r2SCAN+rVV10 run on clean TiN(100) slab, S atom (bonded to 2 H, and to Ti of the surface) of intact adsorbed H2S, 0.86 nm⁻² coverage finished: internuclear distance of the sulfur-hydrogen bond = 1.35 Å, S(adsorbate)-Ti(surface) bond distance = 2.70 Å, height h above the top non-H atom of the adsorbate-free slab = 2.6 Å